## NH2 on the (111) surface of platinum
rev-vdW-DF2 results
shortest N–Pt bond length between adsorbate and surface: 2.07 Å
N-H bond length of the adsorbed species: 1.02 Å